DFT results

Hf2Pd3Hg (P4mm, tetragonal) by r2SCAN -> principal EFG component Vzz at the Hg site -15.1 ×10²¹ V/m², Hg quadrupolar asymmetry parameter ηQ 0.00, Hg NQCC (absolute value) 142 MHz, highest Hg NQR frequency 70.8 MHz